[DFT-PBEsol] Ni3Pt5GeSi3 in Pm (remark: doubtful: it includes the strain energy of another functional's geometry): alloy formation enthalpy from the Pm parent compounds Ni8GeSi3 and Pt8GeSi3 = 39.19 meV/atom